Calculations on rock-salt lanthanum monoantimonide ((001) biaxial strain, ε∥ = +1.5%, ε⊥ = 0) with revPBE+D3(BJ)-ATM yield a frequency of the lowest Γ-point optical mode (negative values denote imaginary frequencies) of 116.2 cm⁻¹.